{"compound": "β-gallium oxide", "space_group": "C2/m, No. 12", "system": "tungsten substituting for gallium, Ga sublattice position coordinated by 6 O atoms, mean separation 2.00 Å, total spin magnetization 2 μB (charge state +1), 3 μB (charge state 0)", "method": "DD-r²SCAN", "ε(+/0) − Ev [eV]": 4.60, "Ec − ε(+/0) [eV]": 0.94}
{"compound": "isolated H⁰–Re⁰ atom pair", "system": "most stable electronic state found, E = 0 for the dissociated atoms", "method": "scalar-relativistic r²SCAN", "remark": "not checked against measurements; lacks spin-orbit coupling, which matters here", "pair interaction energy at an interatomic distance of 1 Å [eV]": 7.300, "pair interaction energy at an interatomic distance of 1.1 Å [eV]": 3.210, "pair interaction energy at an interatomic distance of 1.2 Å [eV]": 0.653, "pair interaction energy at an interatomic distance of 1.3 Å [eV]": -0.903, "pair interaction energy at an interatomic distance of 1.4 Å [eV]": -1.793}
{"compound": "single Mo adatom on α-cristobalite SiO2(101) with 2.4 OSiMe3 and 2.4 OH per nm²", "system": "non-reacted adsorption configuration", "method": "rev-vdW-DF2", "remark": "the same calculation in r2SCAN+rVV10 missed its lab check; an atom lies within the surface", "energy required to remove the adatom from the surface to vacuum as a free atom [eV]": 0.41}
{"compound": "amorphous oxide of In and Ga in the atomic ratio 3:1", "system": "O atom (bonded to 1 In and 2 Ga; 1.32 Å from the defect) at interstitial H (charge -1; as a hydroxyl; nearest metals Ga at 2.5 Å, Ga at 2.5 Å, In at 2.5 Å, In at 2.6 Å and In at 2.7 Å)", "method": "r²SCAN", "remark": "not checked against measurements; a learned potential made the glass; metals trap two of the electrons, and in HSE06 such forms are almost never as stable as charge +1; without the cell's charged background, about 0.2 eV higher per unit of positive charge; with the core hole its sign may differ", "O 1s binding energy shift in the initial-state approximation, relative to the O mean in the pristine film [eV]": -0.03, "O 1s binding energy shift in the initial-state approximation, relative to the same atom without the defect [eV]": -0.39}